Task: estimate the PBEsol+D3(BJ) result for MgZn₂Sb₂ (#164).
Answer: volume 21.9 Å³ per atom